DFT results

According to r2SCAN, Ir on Mg's site in MgZn3Se4 (space group P-43m) (an ordered alloy) has a minimum Ir–Se interatomic distance in charge state 0 of 2.49 Å, a Δr(Ir) from the lattice site, q = 0 of 0.00 Å, a minimum Ir–Se interatomic distance in charge state -1 of 2.44 Å and a Δr(Ir) from the lattice site, q = -1 of 0.33 Å. At the HSE06 level, Ir_Sb in orthorhombic Sb₂Se₃ (on the 4c site with 6 Se neighbours at a mean 2.95 Å) (remark: this charge state isn't settled) shows a minimum Ir–Se interatomic distance in charge state 0 of 2.44 Å, a Δr(Ir) from the lattice site, q = 0 of 0.17 Å, a minimum Ir–Se interatomic distance in charge state -2 of 2.44 Å, a Δr(Ir) from the lattice site, q = -2 of 1.49 Å, a minimum Ir–Se interatomic distance in charge state -4 of 2.45 Å and a Δr(Ir) from the lattice site, q = -4 of 0.19 Å.